DFT results

Within PBE, tetragonal ZrHfSrBaO6(100) (I-4) (film 11.7 angstroms in thickness) is found to have an electron affinity χ of 2.11 eV.

Within PBEsol, rhombohedral ordered Ga0.8Al0.2Sb(11-20) (R3m) (film 8.8 angstroms in thickness) is found to have an electron affinity χ of 4.04 eV.